{"formula": "CaPt2AlGe", "sg": "P4/nmm", "case": "neutral Ca-on-Al antisite, 30-atom cell", "xc": "HSE12s", "density of states N(E) averaged over approximately EF ± 0.4 eV [states/eV per atom]": 0.424}